Computed values

[DFT (LDA)] monoclinic C6H3Cl3 [C2/c]: directionally averaged hole effective mass (harmonic mean) = 2.177 mₑ
[GLLB-SC] orthorhombic Cd5MgS6 [C222]: directionally averaged hole effective mass (harmonic mean) = 0.474 mₑ
[DFT-PBEsol] hexagonal CdTe, +1.6% biaxial (10-10) strain at constant perpendicular cell length: directionally averaged hole effective mass (harmonic mean) = 0.163 mₑ, total energy per atom referenced to zero strain = 4.534 meV per atom, average in-plane stress (tensile positive) = 1.418 GPa; vs measured: unstrained CdTe (zincblende, F-43m): hole mass = 0.66 m_e
[rSCAN] trigonal Ba3HfMn2O9 [P3m1]: directionally averaged hole effective mass (harmonic mean) = 1.468 mₑ, maximum local spin moment = 2.744 Bohr magnetons
[r2SCAN+D3(BJ)] triclinic C24H12Cl6 [P-1] (remark: doubtful: the cell isn't fully relaxed): directionally averaged hole effective mass (harmonic mean) = 3.872 mₑ
[DFT (LDA)] tetragonal Be2CuScTe4 [I-42m]: directionally averaged hole effective mass (harmonic mean) = 0.655 mₑ
[DFT-r2SCAN] monoclinic La3OPS2 [C2/m] (remark: doubtful): directionally averaged hole effective mass (harmonic mean) = 5.719 mₑ
[DFT (LDA)] triclinic C18H4F4N4S4 [P-1]: directionally averaged hole effective mass (harmonic mean) = 3.086 mₑ
[DFT-r2SCAN] rhombohedral ordered PbCdS1.5Te0.5 [R3m]: directionally averaged hole effective mass (harmonic mean) = 0.944 mₑ
[DFT-HSE06] monoclinic AgBaCrTe3 [P2_1/m], in the ferromagnetic phase: directionally averaged hole effective mass (harmonic mean) = 0.369 mₑ, maximum local spin moment = 3.511 Bohr magnetons
[mBEEF] rhombohedral F6InP [R-3]: directionally averaged hole effective mass (harmonic mean) = 3.877 mₑ
[rev-vdW-DF2] Al6Se5S [P3m1], +3% biaxial strain in the (0001) plane, other dimensions held: directionally averaged hole effective mass (harmonic mean) = 0.426 mₑ, total energy per atom referenced to zero strain = 15.04 meV per atom, average in-plane stress (tensile positive) = 3.154 GPa